Calculated properties

Within r2SCAN, Au4 Ru1 in R-3m (-0.75% equibiaxial strain in (0001)) is found to have a density of states within about 0.2 eV of the Fermi energy of 0.481 states/eV per atom, a degree of spin polarisation around EF of -22.34 % and a maximum local spin moment of 1.476 μB.
Pb3Si5 in Cm was studied in r²SCAN+rVV10, where its density of states within about 0.2 eV of the Fermi energy equals 0.313 states/eV per atom.
Within PBE, Pb3 Y1 in Pm-3m (at the lattice parameters of CaPb3) (remark: doubtful) is found to have a density of states within about 0.2 eV of the Fermi energy of 0.558 states/eV per atom and an average band velocity magnitude at EF of 5.904 10⁵ m/s.
C2 Ge1 Tl4 in R3m was studied in rev-vdW-DF2, where its density of states within about 0.2 eV of the Fermi energy equals 0.390 states/eV per atom.
Ag1 Al2 Ti1 in Fm-3m was studied in RPBE, where its density of states within about 0.2 eV of the Fermi energy equals 0.824 states/eV per atom, its average band velocity magnitude at EF equals 2.862 10⁵ m/s, its degree of spin polarisation around EF equals 44.75 % and its maximum local spin moment equals 0.792 μB.
B6 La1 in Pm-3m was studied in PBEsol, where its density of states within about 0.2 eV of the Fermi energy equals 0.128 states/eV per atom.
O4 Sn1 W1 in P4/mmm was studied in LDA, where its density of states within about 0.2 eV of the Fermi energy equals 0.634 states/eV per atom.
Ni1 Si2 Zr1 in Pmn21 (-1.5% equibiaxial strain in (010)) was studied in PBE, where its density of states within about 0.2 eV of the Fermi energy equals 0.290 states/eV per atom, its energy relative to the unstrained structure equals 4.883 meV per atom and its average in-plane stress (tensile positive) equals -3.721 GPa.
A15 V3Ga (NM calculation) was studied in PBEsol, where its density of states within about 0.2 eV of the Fermi energy equals 1.854 states/eV per atom and its energy difference E − EFM (reference initialized as FM) equals 0.00 meV per V atom.
Within GFN1-xTB (tight binding), S2 Ti1 in P-3m1 (uniaxial [1-100] strain of +2.4%, laterally clamped) (remark: doubtful: it relaxed to a cell whose proportions differ from the given one's by over 8%) is found to have a density of states within about 0.2 eV of the Fermi energy of 0.380 states/eV per atom, an average band velocity magnitude at EF of 0.994 10⁵ m/s, an energy relative to the unstrained structure of 3.876 meV per atom and a uniaxial stress (tension positive) of 2.583 GPa.
Within PBEsol, N3 Ta2 Ti1 in I4/mmm is found to have a density of states within about 0.2 eV of the Fermi energy of 0.426 states/eV per atom, a Voigt–Reuss–Hill shear modulus of 160.9 GPa, a Hill Young's modulus EH of 415.9 GPa, an elastic stiffness c11 of 552.5 GPa, an elastic stiffness c12 of 332.3 GPa and an elastic stiffness c13 of 133.2 GPa.
Co4 Nb3 Ti1 in P4/mmm (+2% equibiaxial strain in (001)) was studied in PBEsol, where its density of states within about 0.2 eV of the Fermi energy equals 1.311 states/eV per atom, its degree of spin polarisation around EF equals -0.62 % and its maximum local spin moment equals 1.083 μB.